Simulation summary

crystal	space group	system	functional	remark	result	measured
NbVWSi₆	Fmm2	-	PBEsol+DMFT	-	largest screened d-shell local moment in the paramagnetic phase 0.182 Bohr magnetons; largest instantaneous d-shell magnetic moment 1.841 Bohr magnetons; QP mass enhancement 1.125	-
Sr4Cd	Pm-3m	-	r2SCAN	-	lowest zone-center optical phonon frequency (negative if imaginary) 26.40 cm⁻¹; electron-phonon coupling constant λ 0.418; conduction-electron mean free path at 300 K 4.598 nm	-
ZrSe3	P21/m	-1% uniaxial strain along [010]	rVV10	-	elastic strain energy 0.884 meV atom⁻¹; uniaxial tensile stress (negative in compression) -1.121 GPa	-
Nb3C2	P-3m1	-	r2SCAN	-	V/N 13.1 Å³/atom	-
RbCaSbI₆	P312	-0.75% isotropic strain within the (0001) plane	r2SCAN	-	elastic strain energy 0.322 meV atom⁻¹; half-trace of the in-plane stress tensor (compression negative) -0.140 GPa	-
HfIrCu	Cmcm	-1.5% isotropic strain within the (010) plane	r2SCAN	-	unit cell dimension a 4.128 Å; b-axis lattice constant 9.257 Å; cell parameter along the c axis 4.981 Å; crystal density 15.15 g/cc; mean NN distance 2.591 Å; smallest first-neighbour distance of hafnium 2.700 Å	-
LaCuAs	P63/mmc	on the lattice of LaAgAs	HISS	-	calculated band gap E_g 0.00 eV	-
CuInSe₂	P4̄m2	-	PBEsol	-	E_f -0.41 eV/atom	CuInSe2 (I-42d): formation enthalpy = -200 kJ/mol
K4Na2PAs	P-6m2	-	PBEsol	without LO-TO splitting	maximum zone-center phonon frequency (no LO-TO splitting) 171 cm⁻¹	-
Ti5In	P-62m	-	PBEsol	-	C33 215.2 GPa; C44 48.59 GPa; ν_VRH 0.308; polycrystalline longitudinal sound velocity 5.779 km/s; S-wave velocity of the polycrystalline material 3.043 km/s; θ_D from the mean sound velocity 391.5 K	-
MgScSe₂	R3̄m	-	PBEsol	-	C13 50.52 GPa; C33 118.5 GPa; C44 54.78 GPa; orientationally averaged unscreened plasma frequency 3.553 eV; in-plane Drude plasma frequency 3.813 eV; intraband plasma energy for polarisation parallel to the c axis 2.964 eV	-
AgBO2	C2/m	-	r2SCAN	-	low-frequency dielectric constant 6.8	-
LuY₃Ag₂	P4/mmm	-	SG4	-	DOS near E_F (about ±0.2 eV) 0.939 states/eV per atom	-
ordered Sn₀.₂Ge₀.₈	R3m	+1.6% axial strain in the [0001] direction	GFN1-xTB (tight binding)	-	elastic strain energy 1.723 meV atom⁻¹; uniaxial tensile stress (negative in compression) 1.268 GPa	-
Sr₂OIBr	Ima2	-	PBEsol	-	low-frequency dielectric constant 11.0	-
Mg₂ZnO₃	Pmmm	-	PET-OMAD-S (machine-learned potential)	-	V/N 9.5 Å³/atom	-
CsMgAgS₂	Cmme	-1.5% isotropic strain within the (010) plane	AM05	-	elastic strain energy 1.927 meV atom⁻¹; half-trace of the in-plane stress tensor (compression negative) -0.781 GPa	-
Sc₂MnCo₂Sn	P3̄m1	-	r2SCAN+rVV10	-	DOS near E_F (about ±0.2 eV) 0.292 states/eV per atom; spin polarization around the Fermi energy 44.77 %; maximum local spin moment 3.681 Bohr magnetons	-
In6P5As	Pmm2	-	HSE06	-	calculated band gap E_g 1.16 eV	-
AgGaGeSeS₃	P1	-	r2SCAN	-	calculated smallest direct gap 2.322 eV	-
GaInNAs	Pmn2₁	biaxially strained by -3% in the (001) plane, cell otherwise fixed	r2SCAN	-	mean NN distance 2.089 Å; smallest first-neighbour distance of gallium 1.914 Å; maximum first-shell Ga–neighbour separation r_max 1.914 Å	-
Sr₂RuH₆	Fm3̄m	+2% isotropic strain within the (001) plane	r2SCAN+D3(BJ)-ATM	without LO-TO splitting	maximum zone-center phonon frequency (no LO-TO splitting) 1783 cm⁻¹	-
Ni5Sb	Cmmm	-	HSE06	-	DOS near E_F (about ±0.2 eV) 0.572 states/eV per atom	-
Li3TaSe4	P-43m	-	rSCAN	doubtful: it includes the strain energy of another functional's geometry	E_f -1.19 eV/atom	-